First-principles data

revPBE run on SnHfSi2O8 (P1) (remark: doubtful: it includes the strain energy of another functional's geometry) finished: ΔH_mix relative to HfSi3O8 (C2) and HfSn3O8 (C2) = 9.840 meV/atom